First-principles data

Within ωB97M-V/SMD//B3LYP-D4, the second intermediate in the aqueous cleavage of the Si-O bond of Si(OSi(OH)3)F2-OSi(OH)3 (a cluster model of SiO2) by HF2⁻ (3 further explicit waters, etchant at 1 mol/L, associative path; at this point: adduct) is found to have a Si–O(leaving group) Wiberg bond index of 0.47, an IAO net charge q(Si) of the central atom of 1.95 e and an IAO charge q(O) of the leaving atom of -0.99 e.
the bond-breaking step that turns adsorbed Al(C2H5)F into adsorbed Al(C2H5) plus fluorine adatom on Al/Ru-terminated RuAl(110) was studied in RPBE//rev-vdW-DF2 (remark: this method puts whole depositions too far uphill), where its ΔE of reaction with adsorbates at infinite separation equals 0.46 eV.
A nearest-neighbor P_In–Sn_In pair in cubic indium(III) phosphide [#216] (charge +1, Cs symmetry, local vibrational mode: the 3rd highest of 11, mostly of atoms other than the defect's P, in a phonon gap) was studied in PBEsol at r²SCAN's lattice (remark: its lab check passed, but had no case like this), where its harmonic frequency calculated in the 64-atom host supercell with one k-point equals 273 cm-1.
Within r²SCAN+rVV10, the etch step *OH + *OH → *O + H2O(g) (H2O forming from OH and a neighbouring OH; once the site has reacted with 2 HBr) on bare hexagonal La2O3(0001) (1.20 nm² cell) (remark: the initial surface may have a lower form) is found to have a calculated thin-slab bandgap (before the etch step, surface states included) of 4.18 eV.
A Zn atom (bonded to 4 O; 3.59 Å from the defect) at interstitial H (charge -1; as H on metal; nearest metals Ga at 1.6 Å, In at 1.9 Å, Zn at 2.7 Å, Zn at 3.0 Å and Ga at 3.2 Å) in amorphous In-Ga-Zn oxide (In:Ga:Zn = 2:1:3) was studied in HSE06 on r²SCAN geometries (remark: such values missed their lab check; a learned potential made the glass; usually not the lowest form at this charge), where its zinc-67 quadrupolar coupling C_Q equals 16.8 MHz.
Within DFT-LDA, a superlattice of alternating (001) layers of perovskite BaTiO3 and BaSnO3 (3/1 cation-layer stacking, stress-free) (remark: not checked against measurements) is found to have an excess energy over a mechanical mixture of 0.75 perovskite BaTiO3 and 0.25 perovskite BaSnO3 of 14.8 meV per formula unit.
Within HSE, Sn on Zr's site in monoclinic ZrO2 [P21/c] (charge -1, spin 1/2, about C1 symmetry, nucleus: O with 3 Zr at 2.12 to 2.21 Å, 2.53 Å from the atom with the most spin) (remark: this charge is never the stable one) is found to have a p-projected spin magnetization within the atom's PAW sphere of 0.024 electrons.
One H2O molecule in GeO2 with an amorphous structure (lowest-energy site in one cell, centered 2.4 Å from the nearest atom of the pristine glass, shortest contact H–O 1.77 Å) was studied in PBE0-D3(BJ) on r²SCAN+rVV10 geometries (remark: not checked against measurements; a learned potential made the glass), where its incorporation energy relative to the isolated gas species (negative if bound) equals -0.77 eV.
Within HISS, the O interstitial at SiO2/4H-SiC interfaces on the two polar faces (2.2 Å into the 4H-SiC from interface 2, the C face, (000-1), of 4H-SiC against SiO2, bonded to 3 Si at charge +2, bonded to 1 C + 2 Si at charge -2) (remark: one site in one model; involves a charge that breaks a bond of the interface's own; the same calculation in HSE06 missed its lab check) is found to have an effective correlation energy U_eff at charge state -1 of 0.15 eV.
Within HSE, Pd on Ga's site in CuAu-ordered GaAlAs2 [P-4m2] (an ordered alloy) is found to have a highest stable charge state of 1 e and a lowest stable charge state of -2 e.
zinc blende GaN with Li on 4.17% of the cation sites and Si on 8.33% of the cation sites (stress-free, one quasi-random Ga42Si4Li2N48 cell) was studied in GGA-PBEsol (remark: the same calculation in HSE06 missed its lab check), where its calculated VBM–CBM gap (counting any defect levels) equals 1.3 eV.
Within RPBE//rev-vdW-DF2, the reaction Mo(C6H6)2* + O* → Mo(cyclo[CCHCHCHCHCH])(C6H6)* + OH* on Mo(111) is found to have an E_TS − E_IS, with the reactants adsorbed separately as the initial state of 0.86 eV.
Within HSE, Sn on Ga's site with added H near the interface of amorphous Al2O3 on amorphous InGaZnO4 (2.5 Å into the amorphous InGaZnO4 from interface 2) (remark: one site in one model; one charge is only metastable; includes a wider rearrangement of the stack; this method missed its lab check) is found to have a defect level (+2/+1) above E_V of a-InGaZnO4 of 3.87 eV.
C on O's site next to a vacancy of O in beta-Ga2O3 [C2/m] (on the O site with 3 Ga neighbours at a mean 1.91 Å and the O site with 4 Ga neighbours at a mean 2.01 Å, net spin 1 μB at charge +1 and 0 μB at charge 0, in a metastable form at charge 0) was studied in r²SCAN (remark: one charge is never the lowest (negative U); a lower electronic state was found; the host also self-traps holes; from an extrapolated curve; such barriers missed their lab check, and real ones can be far lower), where its E_b,p (classical, CC diagram, q = 0 before capture) equals 0.36 eV.
the bond-breaking step that turns adsorbed CH3CH2CH3 into adsorbed CH3CHCH3 plus hydrogen adatom on Si/Ti-terminated Ti5Si3(0001) was studied in RPBE//rev-vdW-DF2 (remark: not checked against measurements; the program warned about an electronic state), where its ΔE of reaction with adsorbates at infinite separation equals -1.19 eV.
Within LAK on r²SCAN geometries, a Ga atom (bonded to 4 O; 2.92 Å from the defect) at interstitial H (charge -1; as H on metal; nearest metals In at 1.8 Å, In at 2.0 Å, Ga at 2.9 Å, In at 3.1 Å and In at 3.3 Å) in amorphous In-Ga oxide (In:Ga = 3:1) (remark: such values missed their lab check; a learned potential made the glass; usually not the lowest form at this charge) is found to have a ⁷¹Ga NMR quadrupolar coupling parameter C_Q of 27.8 MHz.
W_Sr in Aurivillius-phase SBT [#36] was studied in G0W0 from r²SCAN + r²SCAN relaxation energies (remark: spin-orbit coupling matters here, and is left out; less sure for a partly filled d or f shell; the host's gap is unsure; not converged with the cell's size; not checked against measurements), where its (3+/4+) CTL above the VBM equals 2.88 eV.
Within RPBE on rescaled rev-vdW-DF2 geometries, the TiSi(210) slab with one I atom substituted at the Ti site 3.1 Å below its Si/Ti-terminated surface (b < c < a setting, I moves off the lattice site on relaxation) (remark: the same calculation in rev-vdW-DF2 missed its lab check on pure metals; metastable, as a structure with a displaced host atom lies lower) is found to have an E_sub (I from HI(g) − ½H2(g), Ti to Ti(s)) of 5.71 eV and a segregation energy relative to the equivalent site 5.1 Å below the surface (negative if this site is favored) of -1.03 eV.
Within PBEsol ΔSCF on r²SCAN+rVV10 geometries, a surface Hf atom (bonded to 6 O, and to N of the adsorbate; 1.8 Å below the adsorbate-free surface's top heavy atom; one of 2 alike) beside the adsorbed product of the step O-H* + Ga(NMe2)3 → O-Ga(NMe2)2* + HNMe2 on hydroxylated monoclinic HfO2 (-111) facet with 2.3 terminal OH and 2.3 μ-OH groups per nm² (coverage = 0.76/nm2) (remark: its lab check passed, but had no case like this; the product may have lower forms; less sure for a transition metal in a compound) is found to have a Hf 4f7/2 chemical shift referenced to the substrate's own Hf 4f7/2 line of 0.08 eV.
Within HSE, interstitial H (charge 0; as H on metal; nearest metals Zn at 1.7 Å, Zn at 1.8 Å, Ga at 3.1 Å, Ga at 3.2 Å and Zn at 3.7 Å) in amorphous In-Ga-Zn oxide (In:Ga:Zn = 1:1:4) (remark: not checked against measurements; a learned potential made the glass; the structure isn't a minimum in HSE06) is found to have an energy relative to the mean of the two neighbouring charge states, positive if this form is never stable, counting only the hydride at -1 of 2.33 eV.
A Ga atom (bonded to 4 O; 3.22 Å from the defect) at interstitial H (charge -1; as H on metal; nearest metals Zn at 1.7 Å, Zn at 1.7 Å, Zn at 2.8 Å, Zn at 3.1 Å and Ga at 3.2 Å) in amorphous Ga-Zn-O with Ga:Zn = 1:1 was studied in HSE06 on r²SCAN geometries (remark: such values missed their lab check; a learned potential made the glass; usually not the lowest form at this charge; the sign means little, as η is near 1), where its ⁷¹Ga NMR quadrupolar coupling parameter C_Q equals -16.6 MHz.
Within optB86b-vdW, a bilayer of GaSe-type GaInS2 (S-In-Ga-S from the bottom) on PtSe2 in AbC BccB stacking (sites lettered from the bottom, anions in capitals, strained to a common lattice) (remark: not checked against measurements) is found to have an electrostatic potential jump from the vacuum below to the vacuum above of 348.0 mV, a rigid-layer shear mode frequency of 13.4 cm-1 and a wavenumber of the rigid-layer breathing mode of 27.4 cm-1.
Within r²SCAN, an O atom (bonded to 4 In; 3.02 Å from the defect) at an O vacancy (charge +2; the missing O was bonded to 1 In, 1 Ga and 1 Zn; nearest metals In at 2.1 Å, Ga at 2.1 Å, Zn at 2.4 Å, In at 3.2 Å and Ga at 3.3 Å) in amorphous indium gallium zinc oxide with an atomic ratio of In:Ga:Zn = 3:1:1 (remark: not checked against measurements; a learned potential made the glass; without the cell's charged background, about 0.2 eV higher per unit of positive charge; with the core hole its sign may differ) is found to have an initial-state contribution to the O 1s binding energy shift from the average over O atoms in the defect-free film of 0.09 eV and an O 1s binding energy shift without final-state effects, relative to the same atom in the absence of the defect of -0.11 eV.
Within TASK, interstitial H near the interface of amorphous Al2O3 on SnO(001) (4.9 Å inside a-Al2O3 from interface 2, coordinated by 1 O (q = +1) or 2 Al (q = -1)) (remark: one site in one model; one charge is only metastable; the same calculation in HSE06 missed its lab check) is found to have a trap energy E_T − E_V for the +1/0 transition, with respect to the SnO valence band of 1.37 eV.
Mg replacing Hf near the interface of an amorphous HfO2 layer on amorphous SiO2 (at a depth of 0.2 Å in amorphous SiO2 from interface 2, 7-fold coordinated by O) was studied in TASK (remark: one site in one model; includes a wider rearrangement of the stack; involves a charge at which the stack's own anions bond to each other; not converged with the cell's size; the same calculation in HSE06 missed its lab check), where its effective correlation energy U_eff at charge state -1 equals -0.54 eV.
a short-circuited TiN(111)/Hf0.5Zr0.5O2(001)/TiN(111) capacitor with a polar Pca2_1 film and Ti-terminated electrodes (8 cation planes thick, ordered alloy, rock-salt TiN strained to fit the film, abrupt single-domain model, polarization counted from cubic fluorite, with Sc in place of all the outermost cations and 1/2 O removed for each outermost cation at its top interface, polarized toward the top interface) was studied in PBEsol on r²SCAN+rVV10 geometries (remark: not checked against measurements; a band edge may be pinned at the Fermi level; the film became distorted at an interface), where its out-of-plane electric field in the film (negative when opposite to the polarization) equals -2.1 MV/cm.
An O atom (bonded to 2 Ga and 1 Zn; 3.10 Å from the defect) at an O vacancy (charge 0; the missing O was bonded to 3 Ga and 1 Zn; nearest metals Ga at 1.6 Å, Ga at 1.7 Å, Ga at 2.1 Å, Zn at 2.4 Å and Ga at 3.1 Å) in amorphous Ga-Zn oxide (Ga:Zn = 1:2) was studied in r²SCAN (remark: not checked against measurements; a learned potential made the glass; with the core hole its sign may differ), where its initial-state contribution to the O 1s binding energy shift from the average over O atoms in the defect-free film equals 0.18 eV and its O 1s binding energy shift without final-state effects, relative to the same atom in the absence of the defect equals -0.09 eV.
Within r²SCAN on HSE06 geometries, a nearest-neighbor C_Al–Hf_Al pair in alpha-aluminium oxide (charge +1, spin 1/2, about C3 symmetry, nucleus: C with 3 O at 1.39 Å, part of the defect and with the most spin) (remark: this charge is never the stable one; in a test radical the isotropic part was over 25% off the all-electron value) is found to have a ¹³C isotropic hyperfine parameter a_iso of 558 MHz and a dipolar ¹³C hyperfine coupling constant T (A∥ = a_iso + 2T) of 79.8 MHz.
gaseous InClI (name: chloroiodoindium) was studied in G0W0@ωB97X-D3(BJ)//ωB97X-D3(BJ) (remark: not checked against measurements), where its E_B of occupied level 7 (numbered from the HOMO, degenerate levels grouped) equals 14.3 eV, its E_B of occupied level 8 (numbered from the HOMO, degenerate levels grouped) equals 21.0 eV, its E_B of occupied level 9 (numbered from the HOMO, degenerate levels grouped) equals 24.0 eV, its E_B of occupied level 10 (numbered from the HOMO, degenerate levels grouped) equals 25.7 eV and its E_B of occupied level 11 (numbered from the HOMO, degenerate levels grouped) equals 25.8 eV.
Within r²SCAN+rVV10, layered hexagonal Al0.67Sc0.33N (layers constrained to be planar) co-doped with 8.33% Si on the cation sublattice and 8.33% C on the anion sublattice (fully relaxed, single Al28Sc16Si4C4N44 SQS) is found to have an effective CN of Al of 4.5, a mean Al bond length of 1.974 Å, an effective CN of Sc of 4.8, a mean Sc bond length of 2.115 Å, an effective CN of Si of 3.8 and a mean Si bond length of 1.854 Å.
Within PBE0-D3(BJ) on r²SCAN+rVV10 geometries, the reaction Se-Se + HCl → Se-Cl + H-Se of one molecule with one Se-Se bond in As2Se3 with an amorphous structure (at one 2.35 Å bond picked for a low transition state and for a low product, with the attacked Se bonded to 1 Se and 1 As, and the leaving Se to 1 Se and 1 As at an angle of 92° to the bond) (remark: a learned potential made the glass) is found to have a calculated band gap at Γ of the host cell before the molecule is added of 2.58 eV, a calculated zone-centre energy gap of the cell before the neighbouring molecule reacts of 2.55 eV and a calculated Γ-point band gap of the product supercell of 2.55 eV.
Within r²SCAN+rVV10, t-Hf0.5Zr0.5O2 (space group P42/nmc) with uncompensated vacancies on 3.12% of the O sublattice (coherent with the (001) plane of the polar phase at -2% biaxial strain, in its own most stable orientation, one SQS supercell (Hf16Zr16O62)) is found to have an effective CN of Hf of 6.5, a mean Hf bond length of 2.130 Å, an effective CN of Zr of 6.4, a mean Zr bond length of 2.153 Å, an effective CN of O of 3.3 and a mean O bond length of 2.140 Å.